* Al₃Mn₂Pd [P4/mmm, no. 123], spins ferromagnetic: MS-PBEl density of states within about 0.4 eV of the Fermi level 0.419 states/eV per atom, spin polarisation near the Fermi level -36.65 %, largest spin moment on one atom 2.366 μB
* HfFeRhTl [F-43m]: PBEsol elastic constant C44 97.65 GPa, Poisson's ratio (Hill average) 0.312, longitudinal speed of sound in a polycrystal 4.561 km/s, transverse speed of sound in a polycrystal 2.385 km/s, elastic Debye temperature 316.6 K